First-principles data

Task: estimate the r2SCAN+rVV10 result for trigonal Mo₂Se₃Te (P3m1, No. 156) (+0.8% isotropic strain within the (0001) plane).
Answer: directional harmonic mean hole mass ⟨1/m_h*⟩⁻¹ 1.038 m₀

Task: estimate the PBE result for tetragonal FeCo₂Pd₂ (I4/mmm, No. 139).
Answer: mass per unit volume 9.854 g cm⁻³, mean NN distance 2.506 Å, a-axis length 2.821 Å, c-axis length 16.37 Å and average distance from the Pd site to its 12 nearest neighbors 2.759 Å

Task: estimate the PET-OMAD-S (machine-learned potential) result for Ruddlesden-Popper Sr₂SnO₄ (I4/mmm, No. 139) (ε_biax = +2% in the (100) plane, all other strains zero).
Answer: E_strain 10.57 meV per atom and average in-plane normal stress (+ tensile, − compressive) 5.439 GPa

Task: estimate the optB88-vdW result for monoclinic PtPd₂Ni₃Si₃ (Pm, No. 6).
Answer: density of states within about 0.2 eV of the Fermi energy 0.246 states/eV per atom